r2SCAN gives Y2O in P-3m1, no. 164 a bulk modulus of 85 GPa.